Calculations on the reaction Mo(N(CH3)2)N* → Mo(N(CH3)2)* + N* on Mo/N-terminated β-Mo2N(001) with rev-vdW-DF2 yield a molybdenum-nitrogen distance in the activated complex (bond being broken) of 2.77 Å, an imaginary frequency of the transition state (magnitude, rigid slab) of 53 cm⁻¹, a transition-state net Bader charge of the adsorbate of -1.09 e and a zero-point vibrational energy correction to the forward reaction barrier of -0.04 eV. With DD-r²SCAN, we obtain for a vacancy of O next to interstitial H in bixbyite In2O3 (Ia-3) (net spin 0 μB at charge +3 and 1 μB at charge +2) (remark: one charge is never the lowest (negative U); the pair isn't bound at some charges; such values missed their lab check) a vertical photoionization energy for electron emission from charge state +2 of 1.45 eV. Calculations on H3PO4-facilitated water attack on cluster-modeled SiCN (Si(NH2)3-NHSi(CH3)3) with Si-N bond rupture in an aqueous medium (3 further explicit waters, etchant at 1 mol/L, an alternative to the lowest path found, associative path) with LC-ωPBE-D3(BJ)/SMD//B3LYP-D4 (remark: this method missed its lab check; ωB97M-V's Si-N barriers are far below those from measured etch rates) yield an overall free-energy barrier ΔG‡ (25 °C, largest climb from the reactants or any earlier minimum) of 99.5 kJ mol⁻¹. With LAK on r²SCAN geometries, we obtain for a Ga atom (bonded to 5 O; 2.60 Å from the defect) at an O vacancy (charge 0; the missing O was bonded to 3 In and 1 Ga; nearest metals In at 2.0 Å, In at 2.1 Å, In at 2.3 Å, Ga at 2.6 Å and In at 3.5 Å) in a-InGaZnO (In:Ga:Zn = 5:1:3) (remark: such values missed their lab check; a learned potential made the glass; it may ionize in a larger cell) a quadrupole interaction constant C_Q of the ⁷¹Ga nucleus of 24.2 MHz. With harmonic transition-state theory on rev-vdW-DF2, we obtain for the reaction RuH(PF2)2(PF3)* → RuH(PF2)2* + PF3* on Ru(0001) (remark: this method missed its lab check on barriers; only an estimate, as no saddle converged) a log10 k_f(200 °C) in s⁻¹ of -0.9, a log10 k_f(300 °C) in s⁻¹ of 1.5, a log10 k_f(400 °C) in s⁻¹ of 3.3 and a log10 of the site-normalized backward rate constant in s⁻¹ at unit coverages, 300 °C of 1.8. Calculations on H2S on clean Si0.5Ge0.5(100)-p(2×2) with buckled dimers (coverage 0.82 per nm², intact) with ωB97M-V//r²SCAN+rVV10 (remark: the same calculation in r2SCAN+rVV10 missed its lab check; one random arrangement of the alloy; at best metastable, as a reacted form is lower in r2SCAN+rVV10) yield a ΔE_ads (negative means binding) of -0.95 eV. With ωB97X-D3(BJ), we obtain for gaseous PdF3⁺ (singlet, cation of: palladium trifluoride) (remark: a ground state's spin is unsure) a zero-point energy E_ZP of 0.162 eV. With transition-state theory on RPBE//r²SCAN+rVV10, we obtain for the reaction NH3(g) → NH2* + H* (dissociative adsorption; NH2 goes to the Ga atom and H to the N atom) at two bonded surface atoms (bare Ga and bare N) on clean (10-10)-oriented GaN with a lone scandium atom in the closest of the like top-layer sites not bonded to the reaction site (1.32 nm² cell) (remark: r2SCAN+rVV10 missed its lab check on barriers; the adsorbed state is at another site) a log₁₀ of the first-order rate constant for reaction from the adsorbed state, in s⁻¹, at 700 °C of 9.3, a log₁₀ of the first-order rate constant for reaction from the adsorbed state, in s⁻¹, at 900 °C of 10.0 and a log₁₀ of the first-order rate constant for reaction from the adsorbed state, in s⁻¹, at 1100 °C of 10.5.